DFT results

Sc3InAlN5 [Cm], +3.6% biaxial strain in the (100) plane, other dimensions held
functional: GGA-PBE
electron effective mass m*: 0.50 m₀

rhombohedral AlIn6P5As2 [R3m]
functional: LAK
electron effective mass m*: 0.11 m₀

triclinic HfCa4N4 [P-1], biaxially strained by -2% in the (100) plane
functional: r²SCAN
electron effective mass m*: 0.43 m₀

CdZn3S3Se [Pm]
functional: PBEsol+D3
electron effective mass m*: 0.14 m₀

monoclinic Si2GeN4 [P2_1/m], biaxially strained by +2.4% in the (100) plane
functional: GGA-PBEsol
electron effective mass m*: 0.41 m₀

orthorhombic Sn2ZrPb3O9 [Cmmm], in the Pb3ZrTi2O9 lattice
functional: LAK
remark: doubtful
electron effective mass m*: 0.31 m₀

monoclinic GeSi3 [Cm], +1% axial strain in the [001] direction
functional: GFN1-xTB (tight binding)
remark: doubtful: the gap is so narrow that the bands may be inverted
electron effective mass m*: 0.34 m₀

orthorhombic Pb2SSe [Amm2]
functional: rev-vdW-DF2
electron effective mass m*: 0.16 m₀

trigonal Zn2HgCdS4 [P3m1], pressurized to 2 GPa
functional: r2SCAN+D3(BJ)
electron effective mass m*: 0.15 m₀

Mg2SnSe3 [Immm], on the lattice of Mg2SnS3
functional: GGA-PBE
electron effective mass m*: 0.32 m₀

CaCd2P2 [P-3m1], +2% biaxial strain in the (0001) plane, other dimensions held
functional: GLLB-SC
electron effective mass m*: 0.22 m₀

GeSnSe4, sheet, +0.8% biaxial strain in its plane
functional: DFT-LDA
remark: doubtful: the gap is so narrow that the bands may be inverted
electron effective mass m*: 0.40 m₀

Sr2ScNbO6 [Amm2], -1.5% biaxial strain in the (010) plane
functional: GGA-PBEsol
remark: doubtful
electron effective mass m*: 0.83 m₀

monoclinic ZnHgS2 [Cm], +1.6% biaxial strain parallel to (001), zero out-of-plane strain
functional: GLLB-SC
electron effective mass m*: 0.11 m₀

monoclinic RbCsGe2Cl6 [Pm]
functional: GGA-PBE
remark: doubtful
electron effective mass m*: 0.87 m₀

tetragonal Si2CGe [I-42d], biaxially strained by +1% in the (001) plane
functional: DFT-LDA
electron effective mass m*: 0.24 m₀

trigonal MgZnSeTe [P3m1]
functional: r²SCAN
electron effective mass m*: 0.15 m₀

tetragonal WSnO5 [I4mm]
functional: GGA-PBE
remark: doubtful
electron effective mass m*: 1.36 m₀

tetragonal Ti2SrBaO6 [P4/mmm], [110]–[001] shear strain: +4.5%
functional: vdW-DF-cx
remark: doubtful: the result may have an error that comes from the set-up or the analysis
electron effective mass m*: 0.56 m₀

tetragonal AlYO3 [I4/mcm]
functional: LAK
electron effective mass m*: 0.64 m₀

GeSb2Se2Te2, free-standing 2D crystal, -0.75% in-plane biaxial strain
functional: RPBE
remark: doubtful
electron effective mass m*: 0.14 m₀

SnMoS4 [P-6m2]
functional: r2SCAN+rVV10
remark: doubtful: the gap is so narrow that the bands may be inverted
electron effective mass m*: 0.56 m₀

rhombohedral GaAlSc2O6 [R3], +3.6% biaxial strain parallel to (0001), zero out-of-plane strain
functional: DFT-LDA
electron effective mass m*: 0.52 m₀

monoclinic Al5PAs2Sb2 [Cm], -2.4% axial strain in the [001] direction
functional: GGA-PBE
electron effective mass m*: 0.37 m₀

trigonal HfSi3C4 [P3m1], pressurized to 10 GPa
functional: r²SCAN
remark: doubtful
electron effective mass m*: 0.83 m₀

SnGeBi4Te8, free-standing 2D crystal, +3.6% in-plane biaxial strain
functional: r²SCAN
electron effective mass m*: 0.11 m₀

monoclinic ZnCdMg4As4 [Pm], -1.5% biaxial strain parallel to (100), zero out-of-plane strain
functional: GGA-PBEsol
electron effective mass m*: 0.21 m₀

cubic TlCsCl3 [Fm-3m]
functional: r²SCAN
electron effective mass m*: 0.31 m₀

monoclinic In2Mg3GeO8 [Cm]
functional: GGA-PBEsol
electron effective mass m*: 0.27 m₀

tetragonal WO3 [P4/ncc], biaxially strained by +3.6% in the (001) plane
functional: GGA-PBEsol
remark: doubtful
electron effective mass m*: 0.24 m₀
measured: unstrained WO3 (P21/c): electron mass 0.9 m_e (298 K, approximate value)

tetragonal PbSi2N4 [I-42d]
functional: GGA-PBEsol
electron effective mass m*: 0.27 m₀

CaSc2ZrO6 [P21/c]
functional: GGA-PBEsol
remark: doubtful
electron effective mass m*: 1.39 m₀